## 4H-SiC in P6$_{3}$mc, $\mathrm{B_{Si}}$-$\mathrm{C_{i}}$ complex, 4H polytype, charge 0, spin 1/2, on the hexagonal site of Si, about Cs symmetry, nucleus: C with 4 Si at 1.87 to 1.89 Å, 4.29 Å from the atom with the most spin, mean of 2 alike
HSE06 results
A$_{iso}$(¹³C): 11.1 MHz
axial component b of the carbon-13 hyperfine tensor (A∥ = a + 2b): 1.21 MHz
Voronoi atomic spin population ρ: 0.012 electrons
local s-channel spin population (PAW-sphere projection): 0.002 electrons
site-projected net spin of p character (PAW sphere): 0.005 electrons